Calculated properties

Calculations on the (101) facet of FeO (iron oxide) in P42/mmc (4.8 Å film) with revPBE (remark: not the ground state; doubtful: it includes the strain energy of another functional's geometry) yield a surface energy per unit area of 0.22 J/m².

With r2SCAN, we obtain for the (010) facet of TiNbGe4 (titanium niobium germanide) in Amm2 (5.6 Å film) (remark: doubtful: it includes the strain energy of another functional's geometry) a surface energy per unit area of 1.60 J/m².

With CHGNet 0.3.0 (machine-learned potential), we obtain for the (110) facet of zinc-blende AlAs in F-43m (8.0 Å film) a surface energy per unit area of 0.42 J/m².

Calculations on the (0001) facet of hcp Ru in P63/mmc (12.9 Å film) with LDA (remark: doubtful: it includes the strain energy of another functional's geometry) yield a surface energy per unit area of 3.31 J/m².

With revPBE, we obtain for the (100) surface of Pd2Ni5 in C2/m (4.2 Å film) (remark: doubtful: it includes the strain energy of another functional's geometry) a surface energy per unit area of 1.85 J/m².

With PBE, we obtain for the (001) surface of Ti3Nb2N5 in Immm (22.8 Å film) (remark: doubtful: it includes the strain energy of another functional's geometry) a surface energy per unit area of 2.29 J/m².

With PBEsol, we obtain for the (10-10) facet of LaYO3 (lanthanum yttrium oxide) in R32 (5.2 Å film) a surface energy per unit area of 1.13 J/m².

With PBE+D3, we obtain for the (001) facet of Ba1 C1 O3 in Pnma (4.4 Å film) (remark: doubtful: it includes the strain energy of another functional's geometry) a surface energy per unit area of 0.61 J/m².